Simulation summary

Task: estimate the r²SCAN+rVV10 result for ZrO2 (polar orthorhombic, No. 29) doped with Ba and W on 3.12% and 3.12% of the cation sites respectively (unstressed, one Zr30BaWO64 SQS, +P to −P along the lowest unconstrained path located, 32 f.u. switched).
Answer: V‡ per cation site 34.68 Å³ and calculated band gap (at the transition state) 3.4 eV

Task: estimate the r²SCAN+rVV10 result for the band of the symmetric Ti-O stretch of O bonded to three Ru and Ti (mixed with the Ru-O stretch of O bonded to three Ru and Ti; one mode per cell) at the reacting site after the step TiCl4 → TiCl3* + Cl* on Ru(0001) with a (2×2) O adlayer at quarter-monolayer coverage in hcp hollows (1.0 nm² supercell) (remark: the product may have lower forms).
Answer: average bond length for the stretching mode 1.839 angstrom, axial component of the bond's Cartesian interatomic force constant 12.0 eV/Å² and participation of the named motion in the band 47 %

Task: estimate the PBEsol on HSE06 geometries result for a defect pair of a C-on-Al substitution and a C-on-Al substitution (C_Al–C_Al) in α-alumina (charge +3, spin 1/2, about C1 symmetry, nucleus: O with 3 Al at 1.89 to 1.99 Å, with the most spin).
Answer: isotropic hyperfine interaction with the oxygen-17 nucleus -25.2 MHz, electron–nuclear dipolar coupling constant T for ¹⁷O (A∥ = A_iso + 2T) -84.1 MHz, ¹⁷O quadrupole coupling constant -7.12 MHz and integrated spin magnetization in the atom's Voronoi volume 0.547 electrons

Q: What does r²SCAN give for an O atom (bonded to 1 Ga and 3 Zn; 3.95 Å from the defect) at interstitial H (charge -1; as a hydroxyl; nearest metals Ga at 2.4 Å, Zn at 2.4 Å, Zn at 2.5 Å, Zn at 2.6 Å and Zn at 2.7 Å) in amorphous Ga-Zn oxide (Ga:Zn = 1:2) (remark: such values missed their lab check; a learned potential made the glass; metals trap two of the electrons, and in HSE06 such forms are almost never as stable as charge +1)?
A: The NQCC C_Q for ¹⁷O is 2.15 MHz and the ηQ is 0.12.

Task: estimate the r²SCAN+rVV10//rev-vdW-DF2 result for the dissociation of adsorbed SiH2Cl2 into adsorbed SiHCl2 and H on the I-covered, Si-terminated TaSi2(10-12) surface (6.5 I nm⁻²) (1.53 nm² surface supercell) (remark: the same calculation in rev-vdW-DF2 missed its lab check on clean surfaces' barriers; the barrier may be too high, as the path starts above the reactants' lowest state; the layer rearranges into a higher form than its reference, and a lower one may exist; the search may have missed a lower arrangement of the layer).
Answer: saddle-point energy with respect to the gaseous reactant 2.57 eV

Task: estimate the HSE06 result for a defect pair of a Mg-on-Si substitution and a Ti-on-Si substitution (Mg_Si–Ti_Si) in 4H-silicon carbide (4H polytype, charge 0, spin 1, on the quasi-cubic site of Si and the quasi-cubic site of Si, about C1 symmetry, nucleus: Ti with 4 C at 1.91 to 2.03 Å, part of the defect, 4.98 Å from the atom with the most spin) (remark: transition-metal guests' couplings missed their lab check; the ground state is unsure; much of the isotropic part may be the PAW potential's error; the orbital term is left out, and may be large).
Answer: isotropic HFCC of titanium-47 0.56 MHz

Q: What does HSE06 give for S on Si's site next to Te on Si's site in diamond cubic Si [Fd-3m] (charge +1, spin 1/2, about Cs symmetry) (remark: probably depends on the cell's size; sensitive to the k-mesh)?
A: The integrated spin density summed over all S sites is 0.03 electrons, the integrated spin density summed over all Si sites is 0.96 electrons and the integrated spin density summed over all Te sites is 0.01 electrons.

Q: What does HSE06 on r²SCAN geometries give for an H atom (of a hydroxyl; nearest O at 1.011 and 1.47 Å; its O has Ga at 1.99 Å (which has 5 O), Ga at 2.04 Å (5 O), Ga at 2.04 Å (5 O)) at interstitial H (charge -1; as a hydroxyl; nearest metals Ga at 2.4 Å, Ga at 2.5 Å, Ga at 2.6 Å, Ga at 2.6 Å and Ga at 2.9 Å) in a-Ga2O3 (remark: such values missed their lab check, which had only other elements; a learned potential made the glass; metals trap two of the electrons; includes a lasting rearrangement of the glass)?
A: The ²H C_Q is 0.163 MHz and the ηQ is 0.09.

Q: What does GGA-PBEsol give for the band of the bend of NH bonded to two Si (the higher in wavenumber of 2 such; one mode per cell) at the reacting site before the step N-MoF5* + N2H4 → N-MoF4(NHNH2)* + HF (earlier: MoF6 binds at N-H and loses F as HF; one surface proton had also moved) on β-Si3N4(0001) with 6.0 NH2/nm² and 6.0 NH/nm² (1.5 nm² supercell) (remark: not checked against measurements; rough, from few k-points)?
A: The IIR per cell (in-plane, x + y) is 200 km/mol.

Q: What does HSE06 give for an O vacancy plus N close to the interface between amorphous Al2O3 and β-phase Ga2O3(-201) (1.1 Å from interface 1 on the amorphous Al2O3 side) (remark: one site in one model; this method missed its lab check)?
A: The Fermi contact coupling of 14N at the atom carrying the most spin, charge state 0 is 25.2 MHz.

Task: estimate the PBE0-D3(BJ) on r²SCAN+rVV10 geometries result for the reaction Zr-O + NH3 → Zr-NH2 + H-O of one molecule with one Zr-O bond in ZrSiO4 (amorphous) (average of 3 typical bonds) (remark: barely checked against measurements; a learned potential made the glass; probably about 0.2 eV too low, to judge by coupled cluster on molecules; the search is unsure in glasses with a metal; at some sites the attacked bond doesn't fully break; at some sites it includes a lasting rearrangement of the glass).
Answer: transition-state energy relative to the gas-phase molecule and pristine glass 2.04 eV

Task: estimate the HSE06 result for an O vacancy with added H near the interface of amorphous La2O3 on amorphous SiO2 (0.3 Å into the amorphous SiO2 from interface 1) (remark: one site in one model; its depth differs with its charge).
Answer: total spin moment in charge state -1 0.00 Bohr magnetons, nearest-neighbor distance of the H atom, to Si, charge state -1 1.551 angstrom and q_IAO(H), charge state -1 -0.17 e

Q: What does r²SCAN on HSE06 geometries give for a Zn-on-Sn substitution (Zn_Sn) in rutile tin dioxide (charge 0, spin 1, about C2v symmetry, nucleus: Sn with 6 O at 2.05 to 2.08 Å, 4.8 Å from the atom with the most spin, mean of 4 alike) (remark: a lower, rearranged state exists; the isotropic part lacks core polarization)?
A: The isotropic ¹¹⁹Sn hyperfine coupling constant A_iso is 11.1 MHz and the ¹¹⁹Sn dipolar hyperfine coupling T (A∥ = a_iso + 2T) is -0.34 MHz.

Task: estimate the r²SCAN+rVV10 result for the reaction Si-C + CH3OH → Si-OCH3 + H-C of one molecule with one Si-C bond in hydrogenated amorphous silicon carbide (SiC:H) with 42% H (modelled as Si40C44H60) (at one 1.86 Å bond picked as typical, with the attacked Si bonded to 1 H and 3 C, and the leaving C to 4 Si at angles of 95°, 104° and 109° to the bond) (remark: the glass is a bond-switching model).
Answer: ΔE_ZPE (free gas + empty glass → pre-reactive complex) 0.11 eV, ZPE correction to the TS energy (relative to the gas-phase molecule and the empty glass) -0.01 eV and ZPE correction to the reaction energy (from the gas-phase molecule and pristine glass) 0.10 eV

Task: estimate the HSE06 on r²SCAN geometries result for an O atom (bonded to 4 Zn; 2.65 Å from the defect) at an O vacancy holding two H (charge +2; as one H on metal and a hydroxyl; the missing O was bonded to 1 In and 3 Zn; nearest metals Zn at 1.7 Å, In at 1.9 Å, Zn at 2.2 Å, Zn at 2.7 Å and In at 3.3 Å) in amorphous In-Zn oxide (In:Zn = 1:2) (remark: such values missed their lab check; a learned potential made the glass).
Answer: NQCC C_Q for ¹⁷O 2.05 MHz

Task: estimate the optB88-vdW//rev-vdW-DF2 result for Co(iPr-amd)2 adsorbed on Co/Si-terminated CoSi(100) precovered with 1.9 N(CH3)2 per nm² (1.56 nm² cell, iPr-amd: N,N'-diisopropylacetamidinate) (remark: the same calculation in rev-vdW-DF2 missed its lab check on clean surfaces; close to its periodic image, so may depend on the cell's size).
Answer: adsorbate binding energy (negative = attractive) -3.10 eV and change in adsorption energy relative to the clean surface (positive = weaker binding) 1.33 eV